GGA-PBE run on SiSn [#194] finished: energy of formation = 0.40 eV per atom
GGA-PBE run on CdO3Ti [#161] finished: energy of formation = -2.23 eV per atom [observed: CdO3Ti (hexagonal, R-3): formation enthalpy = -1186.6 kJ/mol (298 K)]